Relaxed structures from a DFT study of these cases:
- an O vacancy with added Cl near the interface of SiO2 on the polar faces of GaN
- an O vacancy near the interface of SiO2 on the polar faces of GaN

They can include metastable forms and reference structures, such as a clean host or a free molecule. Learned potentials proposed many of the starting structures, and made any amorphous part.

A periodic cell (Ga79H6N75O73Si33), relaxed in r2SCAN:
266
Lattice="11.4786 0 0 -0.4415 11.4701 0 0.483 -0.349 25.1699" pbc="T T T"
N 2.301 8.877 0.425
N 8.463 7.231 0.503
N 4.604 11.144 0.585
N 9.392 4.207 0.688
N 6.259 4.909 0.729
N 3.232 5.76 0.698
N 0.123 6.5 0.708
N 5.418 8.046 0.667
N 1.893 0.485 0.847
N 1.021 3.492 0.841
N 10.716 9.59 0.817
N 7.732 10.386 0.828
N 10.327 1.214 0.896
N 7.212 1.953 0.879
N 4.124 2.751 0.954
Ga 1.888 7.087 1.249
Ga 10.264 7.761 1.242
Ga 4.079 9.379 1.199
Ga 3.728 0.911 1.334
Ga 8.026 5.457 1.256
Ga 5.009 6.233 1.35
Ga 7.207 8.58 1.313
Ga 1.034 10.116 1.32
Ga 6.768 0.143 1.37
Ga 8.991 2.456 1.428
Ga 2.776 4.023 1.423
Ga 11.133 4.761 1.357
Ga 0.574 1.73 1.5
Ga 5.896 3.213 1.509
Ga 9.465 10.916 1.485
N 8.084 5.516 3.242
N 1.918 7.073 3.226
N 10.273 7.803 3.23
N 4.111 9.344 3.196
N 6.777 0.147 3.329
N 3.697 0.914 3.316
N 11.168 4.745 3.316
N 5.009 6.28 3.288
N 7.213 8.562 3.262
N 1.04 10.097 3.276
N 0.603 1.701 3.418
N 8.978 2.459 3.379
N 5.896 3.212 3.421
N 2.787 4 3.355
N 9.441 10.872 3.407
Ga 3.238 5.798 3.922
Ga 0.143 6.551 3.886
Ga 8.531 7.283 3.919
Ga 5.435 8.074 3.898
Ga 2.371 8.84 3.912
Ga 10.762 9.566 3.941
Ga 4.568 11.104 3.937
Ga 1.935 0.402 3.962
Ga 10.311 1.192 4.024
Ga 7.219 1.924 4.002
Ga 4.112 2.702 3.981
Ga 1.024 3.496 3.992
Ga 9.396 4.259 3.958
Ga 6.339 5.02 3.959
Ga 7.66 10.34 3.958
N 1.928 0.403 5.922
N 7.223 1.936 5.94
N 4.123 2.712 5.929
N 1.034 3.478 5.929
N 9.405 4.254 5.913
N 6.342 5.017 5.902
N 3.261 5.788 5.863
N 0.164 6.552 5.856
N 8.544 7.292 5.879
N 5.46 8.069 5.862
N 2.384 8.85 5.867
N 10.779 9.582 5.895
N 7.677 10.342 5.911
N 4.585 11.112 5.893
N 10.324 1.18 5.974
Ga 6.794 0.144 6.549
Ga 3.7 0.911 6.534
Ga 5.903 3.234 6.543
Ga 2.803 4.017 6.52
Ga 11.184 4.766 6.5
Ga 5.02 6.289 6.538
Ga 1.947 7.064 6.489
Ga 10.305 7.814 6.524
Ga 7.223 8.561 6.543
Ga 4.15 9.333 6.546
Ga 0.626 1.688 6.574
Ga 8.985 2.461 6.556
Ga 8.086 5.528 6.572
Ga 1.054 10.091 6.565
Ga 9.45 10.839 6.553
N 11.187 4.763 8.439
N 1.982 7.072 8.415
N 6.822 0.15 8.492
N 3.709 0.917 8.481
N 8.992 2.449 8.505
N 5.906 3.236 8.493
N 2.794 4.031 8.456
N 8.078 5.519 8.535
N 5.037 6.272 8.485
N 10.309 7.826 8.478
N 7.244 8.559 8.493
N 4.18 9.336 8.495
N 1.064 10.094 8.543
N 9.478 10.831 8.513
N 0.647 1.687 8.565
Ga 4.11 2.74 9.049
Ga 0.214 6.565 8.989
Ga 10.313 1.157 9.086
Ga 7.207 1.942 9.128
Ga 1.046 3.535 9.094
Ga 9.43 4.25 9.099
Ga 3.273 5.799 9.148
Ga 7.699 10.334 9.149
Ga 4.614 11.13 9.125
Ga 1.993 0.385 9.171
Ga 6.306 5.002 9.224
Ga 8.557 7.298 9.171
Ga 5.492 8.033 9.168
Ga 2.42 8.818 9.155
Ga 10.792 9.565 9.218
N 4.054 2.777 10.937
N 0.281 6.571 10.859
N 9.435 4.235 11.035
N 10.342 1.15 11.056
N 7.204 1.954 11.088
N 0.994 3.541 11.1
N 3.283 5.792 11.067
N 5.529 8.005 11.099
N 2.466 8.834 11.081
N 7.745 10.335 11.078
N 4.632 11.186 11.057
N 6.268 4.962 11.246
N 8.581 7.265 11.151
N 2.013 0.421 11.259
N 10.827 9.522 11.258
Ga 0.635 1.714 11.377
Ga 8.982 2.465 11.599
Ga 11.166 4.901 11.58
Ga 6.854 0.156 11.747
Ga 3.851 1.042 11.707
Ga 5.787 3.127 11.714
Ga 8.07 5.461 11.745
Ga 10.404 7.632 11.661
Ga 4.235 9.354 11.671
Ga 2.807 4.048 11.76
Ga 1.973 7.048 11.766
Ga 7.266 8.557 11.805
Ga 9.475 10.825 11.773
Ga 4.96 6.312 11.937
Ga 1.166 10.025 11.885
O 10.689 6.039 13.073
O 4.937 1.989 13.199
H 2.733 3.935 13.28
H 1.746 6.943 13.271
O 9.005 2.277 13.431
O 4.697 9.601 13.381
O 7.117 -0.075 13.537
O 8.235 5.272 13.532
O 7.209 8.789 13.624
O 1.414 9.767 13.649
O 9.71 11.245 13.604
O 4.707 6.399 13.766
Si 6.131 9.93 14.058
Si 9.743 1.153 14.219
Si 9.629 5.604 14.242
Si 4.957 2.381 14.805
O 6.077 3.576 14.876
Si 2.247 9.482 14.991
O 10.158 4.316 15.058
Si 3.865 6.683 15.12
O 3.061 8.082 15.056
O 9.572 6.874 15.248
O 3.504 2.907 15.285
O 2.766 5.467 15.321
O 3.193 10.777 15.268
O 10.49 1.697 15.506
O 5.785 10.12 15.638
O 0.976 3.424 15.7
O 5.377 1.162 15.77
Si 2.489 3.995 15.921
Si 10.886 3.245 16.001
O 7.354 5.791 16
Si 4.55 11.077 16.083
Si 6.774 4.268 16.167
O 1.231 9.419 16.241
Si 8.463 6.929 16.415
O 4.761 6.728 16.523
O 7.917 3.258 16.715
O 8.049 8.481 16.662
O 10.303 9.925 16.956
O 5.623 4.395 17.305
O 10.352 3.329 17.534
O 2.629 4.058 17.509
Si 0.326 9.594 17.524
Si 8.821 9.613 17.535
O 4.249 10.814 17.633
O 7.893 10.936 17.714
Si 5.248 5.892 17.843
O 9.084 6.444 17.835
Si 8.804 3.18 18.082
O 0.36 8.213 18.393
O 0.866 10.817 18.474
O 6.579 6.403 18.673
O 8.578 1.788 18.848
Si 2.706 4.849 18.902
O 4.048 5.765 18.916
O 9.146 9.125 19.046
Si 4.837 -0.133 19.144
Si 7.929 0.321 19.059
O 8.332 4.348 19.103
O 1.426 5.822 19.106
Si 8.117 5.962 19.05
O 6.353 0.392 19.303
O 3.902 1.177 19.335
Si 0.947 7.293 19.592
Si 1.129 -0.16 20.021
O 2.779 3.664 19.982
O 3.995 10.069 20.091
O 2.251 8.022 20.215
O 1.559 1.378 20.314
Si 3.024 2.112 20.334
O 8.595 6.604 20.446
Si 9.35 10.062 20.362
O 8.084 11.063 20.386
O 10.617 11.059 20.382
O 11.235 7.061 20.689
Si 2.811 9.358 20.944
O 1.586 10.413 21.017
Si 9.767 7.331 21.301
O 9.501 8.923 21.482
O 3.875 2.217 21.705
O 5.342 0.076 22.312
O 3.203 8.927 22.464
Si 4.81 1.504 22.801
O 9.652 6.738 22.827
O 5.727 8.984 23.377
O 4.929 4.501 23.478
O 11.073 4.592 23.522
O 2.333 5.072 23.54
O 1.089 7.67 23.521
O 9.783 2.237 23.606
O 6.033 2.264 23.556
O 8.369 4.419 23.618
O 6.975 6.582 23.642
O 1.132 1.216 23.723
O 7.795 -0.231 23.781
O 4.28 6.936 23.788
Si 2.264 8.717 23.785
O 8.325 8.654 23.817
Ga 5.605 10.727 23.751
O 9.921 10.671 23.804
Ga 0.76 5.909 23.915
Si 8.528 7.068 23.938
O 1.625 10.221 23.867
O 3.709 1.033 23.964
Si 9.799 3.778 24.032
Ga 6.608 4.026 23.95
Ga 10.868 0.91 24.094
Si 3.784 5.407 24.07
Si 5.739 7.587 24.066
Si 8.455 10.19 24.228
Si 2.311 0.295 24.26
H 7.674 1.573 25.023
H 1.508 3.085 24.988
H 11.149 9.362 24.97
H 4.694 2.427 25.11
